DFT results

[r2SCAN meta-GGA] langasite-type Sr₃Fe₃Si₂NbO₁₄, magnetic moments in a 120° arrangement: net magnetization = 0.00 Bohr magnetons per atom
[DFT (PBEsol)] ZrCr₂S₄ [C2/m], FM state: net magnetization = 0.85 Bohr magnetons per atom